{"compound": "Ni10SnP3", "space_group": "P-3m1", "method": "r2SCAN", "bare plasma frequency ωpl [eV]": 1.29, "RMS Fermi velocity [×10⁵ m/s]": 1.50, "ρ·λ [×10⁻¹⁶ Ω m²]": 49.9, "minimum plasma frequency [eV]": 1.13, "maximum plasma frequency [eV]": 1.56, "ρλ product along the best axis [×10⁻¹⁶ Ω m²]": 37.5}
{"compound": "Cr2NpSi2C", "space_group": "P4/mmm", "method": "r2SCAN", "mean Bader atomic volume of neptunium [Å³]": 19.3, "mean Bader atomic volume of chromium [Å³]": 10.0, "mean Bader atomic volume of silicon [Å³]": 17.3, "mean Bader atomic volume of carbon [Å³]": 10.8}
{"compound": "ZrSc2As2", "space_group": "P4/mbm", "method": "r2SCAN", "absorption cross section per unit volume of a small sphere in water from 400 to 700 nm [μm²/μm³]": 13, "absorption cross section per unit volume of a small sphere in water from 700 to 1350 nm [μm²/μm³]": 6.5}
{"compound": "CuCa2Ba", "space_group": "Cmcm", "method": "r2SCAN", "reflectance (λ = 450 nm) [%]": 53, "reflectance (λ = 550 nm) [%]": 63, "reflectance (λ = 633 nm) [%]": 65, "reflectance (λ = 650 nm) [%]": 66}